r²SCAN+U predicts that orthorhombic Ba$_{2}$Tb$_{2}$Mn$_{4}$O$_{11}$ (Ibam) has a field gradient Vzz (Ba) of -6.36 ×10²¹ V/m², a field gradient's asymmetry (Ba) of 0.07, a quadrupole coupling size (Ba) of 36.3 MHz and a highest NQR line (Ba) of 18.2 MHz.

r²SCAN+rVV10 gives TlIn2Br4 (C2/m) a field gradient Vzz (Tl) of -11.9 ×10²¹ V/m² and a field gradient's asymmetry (Tl) of 0.21.

r²SCAN+U gives orthorhombic CaMg$_{14}$VO$_{16}$ (Pmmm) a field gradient Vzz (Ca) of -3.69 ×10²¹ V/m², a field gradient's asymmetry (Ca) of 0.39, a quadrupole coupling size (Ca) of 3.64 MHz, a highest NQR line (Ca) of 0.768 MHz, a field gradient Vzz (V) of -4.04 ×10²¹ V/m² and a field gradient's asymmetry (V) of 0.32.

DFT-r2SCAN predicts that tetragonal Ni$_{4}$Rh$_{4}$Zn (I4/mmm) has a field gradient Vzz (Ni) of -1.04 ×10²¹ V/m², a field gradient's asymmetry (Ni) of 0.01, a quadrupole coupling size (Ni) of 4.08 MHz, a highest NQR line (Ni) of 2.04 MHz, a field gradient Vzz (Rh) of 1.98 ×10²¹ V/m² and a field gradient's asymmetry (Rh) of 0.29.